When substitutional Zr–Se vacancy complex, with Zr at the Mo site, in freestanding monolayer 2H-MoSe2 is calculated with r²SCAN+rVV10, the most stable charge state for EF at midgap is -1 e.